First-principles data

When Hf₀.₅Zr₀.₅O₂ (orthorhombic, Pca21, polar) with 1.56% of the anions replaced by Se (stress-free, one quasi-random Hf16Zr16O63Se cell) is calculated with r²SCAN+rVV10, the cell volume per cation is 33.95 Å³ and the average polar distortion amplitude per anion, measured from the fluorite positions is 0.285 Å.